First-principles data

SrAgSn3 in I4mm by PET-OMat-S (machine-learned potential) → elastic constant C11 49.37 GPa, elastic constant C12 51.93 GPa, elastic constant C13 36.20 GPa, elastic constant C33 63.43 GPa, elastic constant C44 9.36 GPa